First-principles data

Formula; Theory; Remark; Result
a-Sr0.8In0.2O1.1 deposited on 4H-SiC; r2SCAN with hybrid band edges; "a learned potential made the glass; this method failed a lab check: barrier for electrons"; conduction band offset (CBO, Sr0.8In0.2O1.1 relative to 4H-SiC) -1.054 eV
cubic C(110) with a LiB3O5(100) overlayer; r2SCAN+rVV10; -; shortest distance across the interface 1.46 Å
SiGe(110) with a Ni3Sb overlayer; r²SCAN; -; interfacial energy 0.10 J/m^2
β-AlIn0.25Ga0.75O3/β-Ga2O3 on β-AlIn0.25Ga0.75O3(−201); a dielectric-dependent hybrid + SOC; -; "CBM of β-Ga2O3 relative to β-AlIn0.25Ga0.75O3 -0.644 eV; calculated band gap Eg of β-AlIn0.25Ga0.75O3 5.769 eV; calculated band gap Eg of β-Ga2O3 5.101 eV"
α-MoB-type MoB(110) covered by Cu(111); r2SCAN+rVV10; -; "reversible work per unit area to separate the interface into two free surfaces 3.60 J/m^2; work of adhesion Wad (at most 2γ_metal) 3.60 J/m^2; contact angle θ 20 °; interfacial spacing d 1.58 Å"
Pb2O3(10-2) with a MgF2(101) overlayer; r2SCAN+rVV10; -; "work per unit area to separate the interface into two free surfaces 0.62 J/m^2; shortest distance across the interface 1.94 Å; interfacial dipole 1.01 eV"
AlAs(110) with a GdSi overlayer; r2SCAN with HSE06 band edges; "this method failed a lab check: a barrier's change between two contacts on one III–V crystal; this method failed a lab check: a barrier's change between two nitrides or other such compounds on Si or Ge; 4f levels left out"; "barrier height ΦBn 1.22 eV; barrier height ΦBp 0.77 eV"
2D heterostructure BiOBr/GaS; r2SCAN+rVV10 with HSE06 band edges; this method failed a lab check: barrier for holes; VBM of GaS relative to BiOBr 1.112 eV
monolayer BiOI on HfSiS; r2SCAN+rVV10; -; "unrelaxed work of adhesion 0.236 J/m^2; height of the monolayer above the substrate surface 3.481 Å; WF of the contact 4.783 eV; shift of the vacuum level caused by the 2D overlayer -0.048 eV"
Ag4SiO4(111) with a cubic HfO2(110) overlayer; r2SCAN+rVV10; -; "work per unit area to separate the interface into two free surfaces 1.48 J/m^2; shortest distance across the interface 2.05 Å; interfacial dipole -1.00 eV"
diamond(111) with a Ni3Si overlayer; r²SCAN; -; interfacial energy 2.66 J/m^2
MnP-type NiSi(111) covered by CuZn(110); r2SCAN+rVV10; -; "reversible work per unit area to separate the interface into two free surfaces 2.93 J/m^2; work of adhesion Wad (at most 2γ_metal) 2.93 J/m^2; contact angle θ 36 °; interfacial spacing d 1.52 Å"